According to ωB97M-V//ωB97X-D3(BJ), the gas-phase dissociative ionization e⁻ + MnCp(CO)(NH3) → MnCp(NH3)⁺ + CO + 2 e⁻ (remark: not checked against measurements; a ground state's spin is unsure) has a thermochemical threshold energy at 0 K of 5.61 eV.

At the B2GP-PLYP-D3(BJ)//ωB97X-D3(BJ) level, the gas-phase ion-pair formation e⁻ + MoO2H(iPr-amd) → MoO2H⁻ + iPr-amd⁺ (rearranged) + e⁻ (iPr-amd: N,N'-diisopropylacetamidinato) (remark: not checked against measurements) shows a thermochemical threshold energy at 0 K of 8.32 eV.

According to CCSD(T)//ωB97X-D3(BJ), the gas-phase dissociative electron attachment e⁻ + ZrCl2(NEtMe) → ZrCl2⁻ + NEtMe (remark: not checked against measurements) has a thermochemical threshold energy at 0 K of 2.68 eV.

At the B2GP-PLYP-D3(BJ)//ωB97X-D3(BJ) level, the gas-phase dissociative electron attachment e⁻ + ScCl2(NHtBu) → ScCl(NHtBu) + Cl⁻ (remark: not checked against measurements) shows a thermochemical threshold energy at 0 K of 1.92 eV.

At the B2GP-PLYP-D3(BJ)//ωB97X-D3(BJ) level, the gas-phase electron-impact dissociative ionization Cr(C6H6) + e⁻ → Cr⁺ + C6H6 + 2e⁻ (remark: not checked against measurements) shows a thermochemical threshold energy at 0 K of 7.02 eV.

According to B2GP-PLYP-D3(BJ)//ωB97X-D3(BJ), the gas-phase dissociative ionization e⁻ + Sb(SMe)3 → Sb(SMe)2 + SMe⁺ (rearranged) + 2 e⁻ (remark: not checked against measurements) has a thermochemical threshold energy at 0 K of 10.36 eV.

According to B2GP-PLYP-D3(BJ)//ωB97X-D3(BJ), the gas-phase dissociative electron attachment e⁻ + Co(CO)(NO)(NMe3) → Co(CO)(NO)⁻ + NMe3 (remark: not checked against measurements) has a thermochemical threshold energy at 0 K of -0.50 eV.

According to ωB97M-V//ωB97X-D3(BJ), the gas-phase dissociative electron attachment e⁻ + Cr(CO)4(SMe2) → Cr(CO)3(SMe2)⁻ + CO (remark: not checked against measurements; the double hybrid and the other functionals disagree) has a thermochemical threshold energy at 0 K of 0.74 eV.

At the PBE0-D3(BJ)//ωB97X-D3(BJ) level, the gas-phase dissociative electron attachment e⁻ + Mn(OH)(hfac) → Mn(hfac) + OH⁻ (hfac: hexafluoroacetylacetonato) (remark: not checked against measurements) shows a thermochemical threshold energy at 0 K of 2.61 eV.

At the r²SCAN-D4//ωB97X-D3(BJ) level, the gas-phase dissociative electron attachment e⁻ + BCl2(iPr-amd) → BCl2 + iPr-amd⁻ (iPr-amd: N,N'-diisopropylacetamidinato) (remark: not checked against measurements) shows a thermochemical threshold energy at 0 K of 3.20 eV.

At the B2GP-PLYP-D3(BJ)//ωB97X-D3(BJ) level, the gas-phase dissociative ionization e⁻ + Zr(NH2)2(NMe2) → Zr(NH2)2 + NMe2⁺ (rearranged) + 2 e⁻ (remark: not checked against measurements; a ground state's spin is unsure) shows a thermochemical threshold energy at 0 K of 9.88 eV.

At the ωB97M-V//ωB97X-D3(BJ) level, the gas-phase dissociative ionization e⁻ + RhCp(NCMe) → RhCp⁺ + MeCN + 2 e⁻ (NCMe: acetonitrile) (remark: not checked against measurements) shows a thermochemical threshold energy at 0 K of 7.88 eV.

According to r²SCAN-D4//ωB97X-D3(BJ), the electron-impact fragmentation of Mn(CF3)(CO)5 gas into the positive ion Mn(CO)5⁺ and the negative ion CF3⁻ (remark: not checked against measurements) has a thermochemical threshold energy at 0 K of 8.62 eV.

According to r²SCAN-D4//ωB97X-D3(BJ), the gas-phase ion-pair formation e⁻ + Sb(NMe2)3 → Sb(NMe2)2⁻ + NMe2⁺ (rearranged) + e⁻ (remark: not checked against measurements) has a thermochemical threshold energy at 0 K of 7.07 eV.

According to CCSD(T)//ωB97X-D3(BJ), the gas-phase dissociative electron attachment e⁻ + GeH3(OSiMe3) → GeH2(OSiMe3)⁻ + H (remark: not checked against measurements) has a thermochemical threshold energy at 0 K of 1.57 eV.

According to CCSD(T)//ωB97X-D3(BJ), the gas-phase dissociative electron attachment e⁻ + (SiCl3)2O → SiCl3O + SiCl3⁻ (parent molecule: hexachlorodisiloxane) (remark: not checked against measurements) has a thermochemical threshold energy at 0 K of 3.12 eV.